Simulation summary

- lithium niobate-type MgTiO3: AM05 theoretical lowest direct bandgap 3.665 eV [observed: MgTiO3 (geikielite, R-3): band gap = 3.7 eV]
- Fe4ZnGa3 [R-3m, No. 166], -0.8% [1-100] uniaxial strain: DFT (PBEsol) density of states N(E) averaged over approximately EF ± 0.2 eV 1.180 states/eV per atom, degree of spin polarisation around EF -74.63 %, maximum spin magnetic moment on a single atom 1.299 μ_B, E_strain 0.454 meV atom⁻¹, longitudinal stress in uniaxial tension (+) or compression (−) -1.610 GPa
- Ni2SSe2 [R-3m], at 6 GPa: r²SCAN+rVV10 mean atomic volume 15 A^3/atom
- GdCdAsO [P4/nmm, No. 129]: r²SCANh maximum spin magnetic moment on a single atom 6.783 μ_B
- CrV3P4 [Pm, No. 6]: PET-OMat-S (machine-learned potential) G_Hill 120.5 GPa, Young's modulus E in the Hill approximation 291.3 GPa, ν_VRH 0.209, longitudinal sound speed in the polycrystalline material 7.930 km s⁻¹, aggregate shear-wave velocity VS 4.809 km s⁻¹, Debye characteristic temperature from elastic data 671.2 K
- C18H12 [C2/c]: r²SCAN+D3(BJ) reciprocal of the direction-averaged inverse hole effective mass 1.888 m_e
- Co4PtRh3 [R3m, No. 160], under 2.5 GPa: r2SCAN meta-GGA unit-cell parameter a 2.633 Å, c-axis lattice parameter 50.55 Å, theoretical density 12.14 g/cc, average nearest-neighbor distance 2.515 Å, shortest Pt–neighbor distance in the first coordination shell 2.633 Å, maximum distance from Pt to its first-shell neighbors 2.826 Å
- RuNiAu5Al [Pmm2]: DFT (PBEsol) optical reflectance for 589 nm light 61.09 %, index of refraction at 589 nm 3.066, Im(ñ) at 589 nm 3.871, Im(ñ) at 193 nm 1.772
- LaSn2TaO6 [Fm-3m, No. 225]: r2SCAN meta-GGA (remark: doubtful) Im(ñ) at 589 nm 0.197
- TiNiB [P-3m1, No. 164]: r2SCAN meta-GGA mean atomic volume 11 A^3/atom
- Ba2Ca2PBiS [I4mm, No. 107]: r2SCAN meta-GGA reciprocal of the direction-averaged inverse hole effective mass 0.301 m_e
- Heusler MnFe2Si, biaxially strained by +3% in the (001) plane, cell otherwise fixed: DFT-LDA density of states N(E) averaged over approximately EF ± 0.2 eV 0.975 states/eV per atom, average electron speed at the Fermi level 1.340 10⁵ m/s, degree of spin polarisation around EF 95.84 %, maximum spin magnetic moment on a single atom 2.416 μ_B, E_strain 30.67 meV atom⁻¹, average of the two in-plane principal stresses (tension taken as positive) 15.28 GPa
- NaGaBi [C2/m, No. 12]: r2SCAN meta-GGA (remark: doubtful: the cell may not be fully relaxed) average nearest-neighbor distance 2.826 Å, shortest Bi–neighbor distance in the first coordination shell 2.826 Å, maximum distance from Bi to its first-shell neighbors 3.289 Å
- AuIF6 [Immm, No. 71]: WC (remark: doubtful: it includes the strain energy of another functional's geometry) E_form -1.2 eV/atom
- Nb [Im-3m, No. 229], -3% strain along [001], no Poisson relaxation: r2SCAN meta-GGA average nearest-neighbor distance 2.834 Å, shortest Nb–neighbor distance in the first coordination shell 2.834 Å, maximum distance from Nb to its first-shell neighbors 2.834 Å
- ScGeBiTe4, 2D slab, both in-plane lattice constants changed by +1.5%: HSE06 hybrid DFT (remark: doubtful) ionization energy 6.3 eV
- C6H22Br4N2Sn [P-1], at 2 GPa: rVV10 theoretical lowest direct bandgap 3.746 eV
- C6H13ClN2 [Cmc21, No. 36], under 2 GPa: MACE-MPA-0+D3(BJ) (machine-learned potential) (remark: doubtful: it relaxed to a cell whose proportions differ from the given one's by over 8%; without LO-TO splitting) highest-frequency Γ mode without LO–TO splitting 3088 cm-1
- BeMg4Te5 [I-4, No. 82]: PET-MAD-S 1.6 (machine-learned potential) (remark: without LO-TO splitting) highest-frequency Γ mode without LO–TO splitting 397 cm-1
- Nb6FeBi2 [P-62m], -1.5% biaxial strain in the (11-20) plane: MACE-MPA-0 (machine-learned potential) E_strain 4.881 meV atom⁻¹, average of the two in-plane principal stresses (tension taken as positive) -2.751 GPa
- BaCdPt [P4/nmm, No. 129], biaxial ε∥ = +2.4%, (001) plane: r²SCAN+rVV10 density of states N(E) averaged over approximately EF ± 0.2 eV 0.248 states/eV per atom
- VMnFeGa [F-43m]: PET-OMat-S (machine-learned potential) (remark: without LO-TO splitting) highest-frequency Γ mode without LO–TO splitting 266 cm-1
- LuAlC [Cmcm]: PET-MAD-S 1.6 (machine-learned potential) G_Hill 95.13 GPa, Young's modulus E in the Hill approximation 217.6 GPa, ν_VRH 0.144, longitudinal sound speed in the polycrystalline material 5.415 km s⁻¹, aggregate shear-wave velocity VS 3.493 km s⁻¹, Debye characteristic temperature from elastic data 460.9 K
- Ru3Ni2Al5 [P2/m, No. 10], biaxial ε∥ = +0.75%, (001) plane: MACE-MPA-0 (machine-learned potential) E_strain 1.506 meV atom⁻¹, average of the two in-plane principal stresses (tension taken as positive) 2.439 GPa
- Sc7Ge2Te2 [Imm2], +1.5% uniaxial strain along [001]: r2SCAN meta-GGA density of states N(E) averaged over approximately EF ± 0.4 eV 0.870 states/eV per atom, E_strain 0.989 meV atom⁻¹, longitudinal stress in uniaxial tension (+) or compression (−) 1.177 GPa
- Nb3MoRu2 [P4/mmm], -0.75% uniaxial strain along [001]: r2SCAN meta-GGA unit-cell parameter a 3.195 Å, c-axis lattice parameter 9.434 Å, theoretical density 9.945 g/cc, average nearest-neighbor distance 2.729 Å, shortest Mo–neighbor distance in the first coordination shell 2.735 Å, maximum distance from Mo to its first-shell neighbors 2.735 Å
- Na6AsPS8 [Pm], +2% uniaxial strain along [001]: r2SCAN meta-GGA maximum distance from P to its first-shell neighbors 2.049 Å, ⟨ε⊥⟩ -0.796 %
- Tl2TeCl4Br2 [I4/mmm, No. 139]: DFT (PBEsol) theoretical lowest direct bandgap 2.337 eV
- Pd9Ni2Au [P4/mmm, No. 123]: PBEsol+SOC density of states N(E) averaged over approximately EF ± 0.4 eV 1.494 states/eV per atom, maximum spin magnetic moment on a single atom 0.812 μ_B, largest absolute orbital contribution to an atom's magnetic moment 0.107 μ_B
- BaMnCO3F2 [P63/m, No. 176], ferromagnetic (0001) planes stacked antiferromagnetically: DFT (PBEsol) theoretical band gap 2.1 eV
- Ti2CoPt2Si4 [P-3m1, No. 164]: r2SCAN meta-GGA theoretical density 7.793 g/cc, average nearest-neighbor distance 2.417 Å, unit-cell parameter a 4.052 Å, c-axis lattice parameter 9.850 Å, mean bond length between the Pt site and its 8 nearest neighbours 2.507 Å
- BaSb2O6 [C2/c, No. 15]: HSE06 hybrid DFT theoretical band gap 4.2 eV